DFT results

Formula, Symmetry, Functional, Remark, Result
Rb2SrF2I2, I4/mmm, DFT (r2SCAN), without LO-TO splitting, maximum zone-center phonon frequency (no LO-TO splitting) 285 1/cm
copper(II) niobate, "C2/m, #12", LDA+U, not the ground state, magnetic moment 0.11 μB/atom